a-InGaZnO4 (cooling rate 270 K/ps), O atom (bonded to 2 In and 1 Ga at 1.89 to 2.22 Å), defect-free, melt-quenched sample 6 by r²SCAN with semicore states (remark: such values missed their lab check; a learned potential made the glass; the sign means little, as η is near 1) → quadrupole coupling C_Q of ¹⁷O 4.38 MHz